First-principles data

1. Y4Si2O7S3 in I4_1/amd, Cr on the Y site, 16g (0.17, 0.42, 0.88), in the defect's most favourable growth limit: r2SCAN with HSE06 band edges formation energy (charge +1, Fermi level at VBM) 1.57 eV, formation energy (charge 0, Fermi level at VBM) 2.23 eV, formation energy (charge -1, Fermi level at VBM) 4.08 eV, formation energy (charge -2, Fermi level at VBM) 7.51 eV
2. 4H-SiC in P63mc, Zr on Si's site, site 2a at 0 0 0, in the growth that favours it most: r2SCAN with HSE06 band edges formation energy (charge 0, Fermi level at VBM) 3.26 eV, formation energy (charge -1, Fermi level at VBM) 6.83 eV